Calculations on niobium incorporated on the silicon sublattice (NbSi) in 4H-silicon carbide (P6<sub>3</sub>mc, No. 186) (Wyckoff 2a site, 4-fold coordinated by C, mean neighbour distance 1.88 Å) with HSE06 hybrid DFT yield a nearest-neighbour distance d<sub>NN</sub> of Nb (neighbour: C), charge +1 of 2.01 angstrom, a magnitude of the Nb displacement from its lattice site for defect charge +1 of 0.06 angstrom, a nearest-neighbour distance d<sub>NN</sub> of Nb (neighbour: C), charge 0 of 2.03 angstrom, a magnitude of the Nb displacement from its lattice site for defect charge 0 of 0.16 angstrom, a nearest-neighbour distance d<sub>NN</sub> of Nb (neighbour: C), charge -1 of 2.07 angstrom and a magnitude of the Nb displacement from its lattice site for defect charge -1 of 0.28 angstrom.